* antifluorite Mg2C(110) surface, 3.8 Å film: SCAN electron work function 3.67 eV
* PdPtMg4Ge2, (11-20)-oriented film, about 9 Å thick, with Hg for the outermost Mg: GGA-PBEsol electron work function 4.59 eV
* cubic Hf2C(110) surface in Fd-3m, #227, 8.1 Å film: MS-PBEl electron work function 3.24 eV
* orthorhombic InAuSr(100) surface in Pnma, #62, 7.7 Å film: r²SCAN electron work function 3.64 eV
* Ag4TeSe5 in I4/m, (110) surface, 12.3 Å film: optB88-vdW electron work function 4.96 eV
* Ti3Ir2Zn3 in P-62m, (10-10) surface, 6.0 Å film: r²SCAN+SOC electron work function 4.13 eV
* tetragonal MoWTa(110) surface in I4mm, #107, 13.5 Å film: WC electron work function 4.67 eV
* trigonal AlTaSi(0001) surface in P3212, #153, 6.7 Å film: GGA-PBEsol electron work function 4.06 eV